r2SCAN shifted to the HSE06 gap with spin–orbit coupling run on AgBiSnTe3 [P21/m, no. 11] finished: nb(589 nm) = 4.01, 589 nm refractive index along an indicatrix axis inclined at 5° to a = 3.36, n(589 nm) nearly ⊥ ab = 5.04
r2SCAN shifted to the HSE06 gap run on orthorhombic Cd2SnO4 finished: refractive index n along [100] at λ = 589 nm = 2.15, nb(589 nm) = 2.16, n (E ∥ c, λ = 589 nm) = 2.17
r2SCAN shifted to the HSE06 gap run on RbCaZrF7 [Cmcm, no. 63] finished: refractive index n along [100] at λ = 589 nm = 1.46, nb(589 nm) = 1.47, n (E ∥ c, λ = 589 nm) = 1.45
r2SCAN+rVV10 shifted to the HSE06 gap run on Na2NdPmTe4 [P2/m] finished: refractive index n for 589 nm light polarised normal to (001) = 2.84, nb(589 nm) = 3.18, refractive index n along [100] at λ = 589 nm = 3.18
r2SCAN+rVV10 shifted to the HSE06 gap run on CdAu2Br4 [I-42m, no. 121] finished: ordinary index no at 589 nm (E ⊥ c) = 2.31, n (E ∥ c, λ = 589 nm) = 2.43
r2SCAN+U shifted to the HSE06 gap run on MgV5O10 [P1] finished: principal refractive index at 589 nm (38° from b) = 2.27, 589 nm refractive index along an indicatrix axis inclined at 25° to a = 2.71, n (λ = 589 nm, E at 49° to c) = 3.95
r2SCAN+rVV10 shifted to the HSE06 gap run on Na2PbI4 [Cmmm, no. 65] finished: refractive index n along [100] at λ = 589 nm = 2.24, nb(589 nm) = 2.24, n (E ∥ c, λ = 589 nm) = 2.26
r2SCAN+rVV10 shifted to the HSE06 gap run on Ag2PbCdCl6 [R-3] finished: ordinary index no at 589 nm (E ⊥ c) = 2.00, n (E ∥ c, λ = 589 nm) = 2.02